Calculated properties

PW91 predicts that Si (Ia-3) has a relative energy (diamond lattice taken as zero) of 163.6 meV atom⁻¹.

CHGNet 0.3.0 (machine-learned potential) predicts that C (carbon) (R-3) has a relative energy (diamond lattice taken as zero) of 859.1 meV atom⁻¹.

PBEsol+D3(BJ) gives BC8 tin (remark: doubtful: it includes the strain energy of another functional's geometry) a relative energy (diamond lattice taken as zero) of 32.05 meV atom⁻¹.

PBE predicts that Ge (germanium) (I4/mmm) (starting from the Immm structure) (remark: doubtful: it includes the strain energy of another functional's geometry) has a relative energy (diamond lattice taken as zero) of 307.5 meV atom⁻¹.